the RPA on formation and cohesion (on PBEsol's orbitals) predicts that löllingite (FeAs2) has a cohesive energy E_coh from ACFDT-RPA of 3.53 eV per atom.
the RPA on formation and cohesion (on PBEsol's orbitals) gives CsCl-type TiBe a cohesive energy E_coh from ACFDT-RPA of 3.94 eV per atom.